DFT results

Crystal; Space group; Case; Theory; Remark; Result
rutile SnO2; P42/mnm; interstitial Hf, in the lowest form on its migration path; HSE06; not checked against measurements; "P_min (q = +4, E_F at VBM), lowest principal value of the elastic dipole tensor P_ij (P > 0 for expansion) 17.2 eV; median eigenvalue of P_ij for q = +4 and E_F = E_v (positive = lattice expansion) 18.0 eV; largest principal value of the elastic dipole tensor in charge state +4 with the Fermi level at the VBM (positive for lattice expansion) 30.3 eV"
alpha-quartz GeO2; P3121; C on O's site next to a vacancy of O, in the lowest form on its migration path; PBEsol; "a rival form or path lies close; the supercell may bias an open shell's anisotropy; not checked against measurements"; "lowest eigenvalue of the elastic dipole tensor in charge state 0 (positive for lattice expansion) -4.4 eV; P_2 (q = 0), elastic dipole tensor eigenvalue with P_1 ≤ P_2 ≤ P_3 (positive for expansion) -0.5 eV; highest principal component of the elastic dipole tensor, P_max (charge state 0, positive for expansion of the host) 2.8 eV"
diamond cubic Si; Fd-3m; Te on Si's site next to interstitial H, in its lowest form at each charge; r2SCAN; -; "P_min (q = +1, E_F at VBM), lowest principal value of the elastic dipole tensor P_ij (P > 0 for expansion) 8.8 eV; median eigenvalue of P_ij for q = +1 and E_F = E_v (positive = lattice expansion) 8.8 eV; largest principal value of the elastic dipole tensor in charge state +1 with the Fermi level at the VBM (positive for lattice expansion) 12.1 eV"
wurtzite gallium mononitride; -; complex formed by Mn incorporated on the Ga sublattice and the H interstitial, ground-state structure at each charge state q; HSE06; not checked against measurements; "P_min (q = +1, E_F at VBM), lowest principal value of the elastic dipole tensor P_ij (P > 0 for expansion) 4.7 eV; median eigenvalue of P_ij for q = +1 and E_F = E_v (positive = lattice expansion) 10.8 eV; largest principal value of the elastic dipole tensor in charge state +1 with the Fermi level at the VBM (positive for lattice expansion) 12.2 eV"
β-gallia; -; complex formed by Ge incorporated on the Ga sublattice and Mg incorporated on the Ga sublattice, ground-state structure at each charge state q; HSEsol; not checked against measurements; "lowest eigenvalue of the elastic dipole tensor in charge state 0 (positive for lattice expansion) 0.9 eV; P_2 (q = 0), elastic dipole tensor eigenvalue with P_1 ≤ P_2 ≤ P_3 (positive for expansion) 1.9 eV; highest principal component of the elastic dipole tensor, P_max (charge state 0, positive for expansion of the host) 3.0 eV"
monoclinic hafnium dioxide; P2₁/c; complex formed by C incorporated on the O sublattice and W incorporated on the Hf sublattice, ground-state structure at each charge state q; r2SCAN; "the supercell may bias an open shell's anisotropy; not checked against measurements"; "P_min (q = -2, E_F at VBM), lowest principal value of the elastic dipole tensor P_ij (P > 0 for expansion) 1.5 eV; median eigenvalue of P_ij for q = -2 and E_F = E_v (positive = lattice expansion) 3.5 eV; largest principal value of the elastic dipole tensor in charge state -2 with the Fermi level at the VBM (positive for lattice expansion) 13.2 eV"
HfZrO4; Pc; La on Zr's site next to W on Hf's site, an ordered alloy, in its lowest form at each charge; HSE06; not checked against measurements; "P_min (q = +1, E_F at VBM), lowest principal value of the elastic dipole tensor P_ij (P > 0 for expansion) 8.5 eV; median eigenvalue of P_ij for q = +1 and E_F = E_v (positive = lattice expansion) 12.3 eV; largest principal value of the elastic dipole tensor in charge state +1 with the Fermi level at the VBM (positive for lattice expansion) 19.8 eV"
alpha-Al2O3; R-3c; F on O's site next to Ge on Al's site, in its lowest form at each charge; DD-r2SCAN; not checked against measurements; "lowest eigenvalue of the elastic dipole tensor in charge state 0 (positive for lattice expansion) 13.9 eV; P_2 (q = 0), elastic dipole tensor eigenvalue with P_1 ≤ P_2 ≤ P_3 (positive for expansion) 20.1 eV; highest principal component of the elastic dipole tensor, P_max (charge state 0, positive for expansion of the host) 24.4 eV"
theta-TaN; P-6m2; Cr on Ta's site next to a vacancy of Ta, in the lowest form on its migration path; RPBE; not checked against measurements; "algebraically smallest eigenvalue of P_ij, the elastic dipole tensor (positive if the crystal expands) -31.4 eV; P_2, elastic dipole tensor eigenvalue with P_1 ≤ P_2 ≤ P_3 (positive for expansion) -11.2 eV; maximum eigenvalue of the elastic dipole tensor P_ij (positive = expansive) -7.9 eV"
wurtzite AlN; P63mc; Be on Al's site next to Y on Al's site, in its lowest form at each charge; HSE06; not checked against measurements; "lowest eigenvalue of the elastic dipole tensor in charge state 0 (positive for lattice expansion) 6.1 eV; P_2 (q = 0), elastic dipole tensor eigenvalue with P_1 ≤ P_2 ≤ P_3 (positive for expansion) 8.5 eV; highest principal component of the elastic dipole tensor, P_max (charge state 0, positive for expansion of the host) 12.8 eV"
4H-carborundum; -; complex formed by Be incorporated on the Si sublattice and the O interstitial, ground-state structure at each charge state q; HSEsol; not checked against measurements; "lowest eigenvalue of the elastic dipole tensor in charge state 0 (positive for lattice expansion) -8.5 eV; P_2 (q = 0), elastic dipole tensor eigenvalue with P_1 ≤ P_2 ≤ P_3 (positive for expansion) 8.5 eV; highest principal component of the elastic dipole tensor, P_max (charge state 0, positive for expansion of the host) 19.6 eV"
hafnon (hafnium(IV) silicate); -; complex formed by P incorporated on the Si sublattice and a Si-on-Hf antisite, ground-state structure at each charge state q; r2SCAN; not checked against measurements; "P_min (q = -1, E_F at VBM), lowest principal value of the elastic dipole tensor P_ij (P > 0 for expansion) 6.1 eV; median eigenvalue of P_ij for q = -1 and E_F = E_v (positive = lattice expansion) 12.1 eV; largest principal value of the elastic dipole tensor in charge state -1 with the Fermi level at the VBM (positive for lattice expansion) 14.1 eV"
wurtzite zinc monoxide; -; Te incorporated on the O sublattice, ground-state structure at each charge state q; DD-r2SCAN; not checked against measurements; "lowest eigenvalue of the elastic dipole tensor in charge state 0 (positive for lattice expansion) 20.7 eV; P_2 (q = 0), elastic dipole tensor eigenvalue with P_1 ≤ P_2 ≤ P_3 (positive for expansion) 20.8 eV; highest principal component of the elastic dipole tensor, P_max (charge state 0, positive for expansion of the host) 20.8 eV"
diamond-cubic germanium; -; complex formed by substitutional Ga and the Li interstitial, ground-state structure at each charge state q; r2SCAN; -; "lowest eigenvalue of the elastic dipole tensor in charge state 0 (positive for lattice expansion) 3.1 eV; P_2 (q = 0), elastic dipole tensor eigenvalue with P_1 ≤ P_2 ≤ P_3 (positive for expansion) 3.1 eV; highest principal component of the elastic dipole tensor, P_max (charge state 0, positive for expansion of the host) 3.7 eV"
zircon-type ZrSiO₄; -; complex formed by F incorporated on the O sublattice and a Zr-site vacancy, ground-state structure at each charge state q; r2SCAN; not checked against measurements; "P_min (q = -1, E_F at VBM), lowest principal value of the elastic dipole tensor P_ij (P > 0 for expansion) -2.1 eV; median eigenvalue of P_ij for q = -1 and E_F = E_v (positive = lattice expansion) 8.0 eV; largest principal value of the elastic dipole tensor in charge state -1 with the Fermi level at the VBM (positive for lattice expansion) 14.6 eV"
Si2N2O; Cmc21; P on Si's site next to P on Si's site, in its lowest form at each charge; HSE06; not checked against measurements; "P_min (q = -2, E_F at VBM), lowest principal value of the elastic dipole tensor P_ij (P > 0 for expansion) 4.9 eV; median eigenvalue of P_ij for q = -2 and E_F = E_v (positive = lattice expansion) 11.3 eV; largest principal value of the elastic dipole tensor in charge state -2 with the Fermi level at the VBM (positive for lattice expansion) 12.7 eV"
zinc-blende boron nitride; -; complex formed by Mg incorporated on the B sublattice and a B-site vacancy, at the lowest point of the migration energy curve; PBEsol; "the pair may not be bound; not checked against measurements"; "P_min (q = -4, E_F at VBM), lowest principal value of the elastic dipole tensor P_ij (P > 0 for expansion) 33.6 eV; median eigenvalue of P_ij for q = -4 and E_F = E_v (positive = lattice expansion) 34.8 eV; largest principal value of the elastic dipole tensor in charge state -4 with the Fermi level at the VBM (positive for lattice expansion) 35.4 eV"
quartz (silicon(IV) oxide); P3₂21; complex formed by B incorporated on the Si sublattice and Ga incorporated on the Si sublattice, ground-state structure at each charge state q; HSE06; "the pair may not be bound; not checked against measurements"; "P_min (q = -2, E_F at VBM), lowest principal value of the elastic dipole tensor P_ij (P > 0 for expansion) -3.9 eV; median eigenvalue of P_ij for q = -2 and E_F = E_v (positive = lattice expansion) -2.6 eV; largest principal value of the elastic dipole tensor in charge state -2 with the Fermi level at the VBM (positive for lattice expansion) 2.4 eV"
bixbyite indium sesquioxide; Ia3̄; complex formed by Sn incorporated on the In sublattice and a native O interstitial, ground-state structure at each charge state q; DD-r2SCAN; "the pair may not be bound; the supercell may bias an open shell's anisotropy; not checked against measurements"; "P_min (q = +2, E_F at VBM), lowest principal value of the elastic dipole tensor P_ij (P > 0 for expansion) 6.0 eV; median eigenvalue of P_ij for q = +2 and E_F = E_v (positive = lattice expansion) 9.4 eV; largest principal value of the elastic dipole tensor in charge state +2 with the Fermi level at the VBM (positive for lattice expansion) 16.1 eV"
monoclinic ZrO2; P21/c; F on O's site next to Nb on Zr's site, in its lowest form at each charge; DD-r2SCAN; "the pair may not be bound; not checked against measurements"; "P_min (q = +2, E_F at VBM), lowest principal value of the elastic dipole tensor P_ij (P > 0 for expansion) -12.0 eV; median eigenvalue of P_ij for q = +2 and E_F = E_v (positive = lattice expansion) -2.0 eV; largest principal value of the elastic dipole tensor in charge state +2 with the Fermi level at the VBM (positive for lattice expansion) -0.6 eV"
cubic zinc(II) sulfide; -; complex formed by Ag incorporated on the Zn sublattice and a Zn-site vacancy, ground-state structure at each charge state q; HSE06; not checked against measurements; "P_min (q = -2, E_F at VBM), lowest principal value of the elastic dipole tensor P_ij (P > 0 for expansion) -2.6 eV; median eigenvalue of P_ij for q = -2 and E_F = E_v (positive = lattice expansion) 1.2 eV; largest principal value of the elastic dipole tensor in charge state -2 with the Fermi level at the VBM (positive for lattice expansion) 1.8 eV"
rhombohedral lanthanum aluminum oxide; -; Ag interstitial, at the lowest point of the migration energy curve; r2SCAN; "rough, as the host's stress is far from linear; the supercell may bias an open shell's anisotropy; depends on the cell's size; not checked against measurements"; "P_min (q = +2, E_F at VBM), lowest principal value of the elastic dipole tensor P_ij (P > 0 for expansion) 23.0 eV; median eigenvalue of P_ij for q = +2 and E_F = E_v (positive = lattice expansion) 25.2 eV; largest principal value of the elastic dipole tensor in charge state +2 with the Fermi level at the VBM (positive for lattice expansion) 41.2 eV"
zinc-blende ZnSe; F-43m; Al on Zn's site next to a vacancy of Zn, in its lowest form at each charge; HSE06; not checked against measurements; "lowest eigenvalue of the elastic dipole tensor in charge state 0 (positive for lattice expansion) -5.4 eV; P_2 (q = 0), elastic dipole tensor eigenvalue with P_1 ≤ P_2 ≤ P_3 (positive for expansion) -2.3 eV; highest principal component of the elastic dipole tensor, P_max (charge state 0, positive for expansion of the host) -1.4 eV"